With TPSSh, we obtain for Pb3CdSn2S6 [P-1] (remark: doubtful: the k-points may have missed a band edge, or a crossing of bands) a calculated largest E_g near the Fermi energy of 0.698 eV and a calculated energy gap between occupied and unoccupied states of 0.698 eV. With HISS, we obtain for TaRuFeAl [F-43m] a calculated band gap E_g of 1.56 eV. With r2SCAN+rVV10, we obtain for a neutral Mg vacancy defect (next to 4 S) in ordered Mg0.5Cd0.5S0.75Se0.25 [Cm] (32-atom supercell) a calculated largest E_g near the Fermi energy of 1.823 eV and a calculated energy gap between occupied and unoccupied states of 0.000 eV. Calculations on Pb at the Sc position in Sc3GaO6 [R-3] (on 1 of 12 sublattice sites) with TM yield a total spin magnetic moment of the cell of 1 μ_B and a largest local magnetic moment (spin contribution) of 0.279 μ_B.